First-principles data

## WHfTiS6 in P312
DFT (PBEsol) results
density of states within about 0.4 eV of the Fermi level: 0.530 states/eV per atom
spin polarisation near the Fermi level: 1.66 %
largest spin moment on one atom: 0.550 μB
energy of mixing from WTi2S6 and WHf2S6 in the P-31m structure: 1.399 meV/atom